Simulation summary

We ran r2SCAN with HSE06's shift on amorphous Ge₄₅Se₄₂Te₁₃ (remark: a learned potential made the glass; this method failed a lab check: Tauc gap, between like materials) and found that its calculated optical gap E_opt from Tauc extrapolation is 0.846 eV.

We ran r2SCAN with HSE06's shift on amorphous 81ZrO₂–11HfO₂–8GeO₂ (mol%) (remark: a learned potential made the glass) and found that its calculated optical gap E_opt from Tauc extrapolation is 5.08 eV and its refractive index (633 nm) is 2.170.

When amorphous Ge14Se86 is calculated with r2SCAN with HSE06's shift (remark: a learned potential made the glass; this method failed a lab check: Tauc gap, between like materials), the calculated optical gap E_opt from Tauc extrapolation is 1.61 eV.

We ran r2SCAN with HSE06's shift on amorphous Ge₂₉As₂₅Se₄₆ (remark: a learned potential made the glass; this method failed a lab check: Tauc gap, between like materials) and found that its calculated optical gap E_opt from Tauc extrapolation is 1.28 eV.

We ran r2SCAN with HSE06's shift on amorphous 74.9HfO₂–22.6SiO₂–2.6Ta₂O₅ (mol%) (remark: a learned potential made the glass) and found that its calculated optical gap E_opt from Tauc extrapolation is 5.34 eV and its refractive index (633 nm) is 1.980.

When amorphous 48.2Al₂O₃–30.4B₂O₃–21.4SiO₂ (mol%) is calculated with r2SCAN with HSE06's shift (remark: a learned potential made the glass), the calculated optical gap E_opt from Tauc extrapolation is 6.51 eV and the refractive index (633 nm) is 1.584.

When amorphous 62HfO₂–27SiO₂–11ZrO₂ (mol%) is calculated with r2SCAN with HSE06's shift (remark: a learned potential made the glass), the calculated optical gap E_opt from Tauc extrapolation is 5.63 eV and the refractive index (633 nm) is 1.940.

We ran r2SCAN with HSE06's shift on amorphous Si90Y10 oxynitride with 48% N (remark: a learned potential made the glass) and found that its calculated optical gap E_opt from Tauc extrapolation is 4.95 eV and its refractive index (633 nm) is 1.789.

We ran r2SCAN with HSE06's shift on amorphous 83HfO₂–17Sc₂O₃ (mol%) (remark: a learned potential made the glass) and found that its calculated optical gap E_opt from Tauc extrapolation is 5.50 eV and its refractive index (633 nm) is 2.115.

When amorphous Ge₃₈Te₃₂Se₃₀ is calculated with r2SCAN with HSE06's shift (remark: a learned potential made the glass; this method failed a lab check: Tauc gap, between like materials), the calculated optical gap E_opt from Tauc extrapolation is 0.778 eV.

We ran r2SCAN with HSE06's shift on amorphous Ge₃₈Sb₂₇Te₃₅ (remark: a learned potential made the glass; this method failed a lab check: Tauc gap, between like materials) and found that its calculated optical gap E_opt from Tauc extrapolation is 0.290 eV.

We ran r2SCAN with HSE06's shift on amorphous Al₀.₅₃Y₀.₄₇O₀.₇₆₆N₀.₄₉ (remark: a learned potential made the glass) and found that its calculated optical gap E_opt from Tauc extrapolation is 4.03 eV and its refractive index (633 nm) is 2.061.

We ran r2SCAN with HSE06's shift on amorphous Ta81Ge14Ti5 oxide (remark: a learned potential made the glass) and found that its calculated optical gap E_opt from Tauc extrapolation is 4.73 eV and its refractive index (633 nm) is 2.026.

We ran r2SCAN with HSE06's shift on amorphous 95.3SiO₂–4.7B₂O₃ (mol%) (remark: a learned potential made the glass) and found that its calculated optical gap E_opt from Tauc extrapolation is 8.31 eV and its refractive index (633 nm) is 1.464.

When amorphous Hf₀.₄₇Al₀.₄La₀.₁₃O₁.₁₁₆N₀.₄₁₃ is calculated with r2SCAN with HSE06's shift (remark: a learned potential made the glass), the calculated optical gap E_opt from Tauc extrapolation is 3.99 eV and the refractive index (633 nm) is 2.100.

When amorphous 62.6Nb₂O₅–37.4SiO₂ (mol%) is calculated with r2SCAN with HSE06's shift (remark: a learned potential made the glass), the calculated optical gap E_opt from Tauc extrapolation is 4.26 eV and the refractive index (633 nm) is 1.984.

We ran r2SCAN with HSE06's shift on amorphous 78HfO₂–22WO₃ (mol%) (remark: a learned potential made the glass) and found that its calculated optical gap E_opt from Tauc extrapolation is 4.35 eV and its refractive index (633 nm) is 2.022.

When amorphous 80HfO₂–8.1Y₂O₃–11.9SiO₂ (mol%) is calculated with r2SCAN with HSE06's shift (remark: a learned potential made the glass), the calculated optical gap E_opt from Tauc extrapolation is 5.56 eV and the refractive index (633 nm) is 2.008.

We ran r2SCAN with HSE06's shift on amorphous 34.1La₂O₃–55.1TiO₂–10.9Nb₂O₅ (mol%) (remark: a learned potential made the glass) and found that its calculated optical gap E_opt from Tauc extrapolation is 4.52 eV and its refractive index (633 nm) is 2.151.

When amorphous Ta71Y29 oxide is calculated with r2SCAN with HSE06's shift (remark: a learned potential made the glass), the calculated optical gap E_opt from Tauc extrapolation is 4.88 eV and the refractive index (633 nm) is 2.064.

When amorphous Ge₃₂S₆₈ is calculated with r2SCAN with HSE06's shift (remark: a learned potential made the glass; this method failed a lab check: Tauc gap, between like materials), the calculated optical gap E_opt from Tauc extrapolation is 2.35 eV.

When amorphous 58.8HfO₂–19Nb₂O₅–11.8La₂O₃–10.5SiO₂ (mol%) is calculated with r2SCAN with HSE06's shift (remark: a learned potential made the glass), the calculated optical gap E_opt from Tauc extrapolation is 4.44 eV and the refractive index (633 nm) is 2.073.

We ran r2SCAN with HSE06's shift on amorphous 66.7SiO₂–16Y₂O₃–12B₂O₃–5.3Al₂O₃ (mol%) (remark: a learned potential made the glass) and found that its calculated optical gap E_opt from Tauc extrapolation is 6.77 eV and its refractive index (633 nm) is 1.635.

We ran r2SCAN with HSE06's shift on amorphous 59.2SrO–26.8Ta₂O₅–9.2Y₂O₃–4.9Al₂O₃ (mol%) (remark: a learned potential made the glass) and found that its calculated optical gap E_opt from Tauc extrapolation is 5.18 eV and its refractive index (633 nm) is 1.870.